formula & symmetry & case & theory & remark & ω_max(Γ) [cm⁻¹] \\
\hline
chalcopyrite AgSe2Tl & - & - & BEEF-vdW & without LO-TO splitting & 158 \\
ordered Ga0.75Al0.25P0.25As0.75 & Amm2 & +0.75% biaxial strain in the (001) plane & GGA-PBEsol & without LO-TO splitting & 370 \\
AgPdIn2Bi2 & F222 & - & r2SCAN meta-GGA & without LO-TO splitting & 145 \\
FNa3O4 & I4/mmm & - & GGA-PBEsol & without LO-TO splitting & 1189 \\
Ni8Sn & I4/mmm & -3% biaxial strain in the (001) plane & GGA-PBEsol & without LO-TO splitting & 308 \\
ordered Mg0.5Zn0.5S0.75Se0.25 & Pm & -0.8% uniaxial strain along [010] & GGA-PBEsol & without LO-TO splitting & 352 \\
AlBr2 & C2/m & - & rVV10 & doubtful: it relaxed to a cell whose proportions differ from the given one's by over 8%; without LO-TO splitting & 453 \\
As4BeGe2Zn & I-4 & +1% uniaxial strain along [110], other dimensions held & GGA-PBEsol & without LO-TO splitting & 508 \\